{"formula": "TiSe2", "case": "zirconium dopant on a titanium site in a sheet, site fraction 1/12", "xc": "MACE-MPA-0 (machine-learned potential)", "substitutional energy [eV]": -0.53}
{"formula": "ZrSiC2", "sg": "R3m", "case": "Ga substituting for Si, 1 in 7", "xc": "PBE", "remark": "doubtful: it includes the strain energy of another functional's geometry", "substitutional energy [eV]": 1.47}